First-principles data

GGA-PBE run on LaRu₂Si₂ in I4/mmm, No. 139, (100) slab, 8.4 Å film finished: DOS within ~0.2 eV of E_F = 0.743 states/eV per atom
GGA-PBEsol run on AgCuIn₄, thin (100)-oriented layer, about 10 Å thick, with Sn for the outermost In finished: DOS within ~0.2 eV of E_F = 0.486 states/eV per atom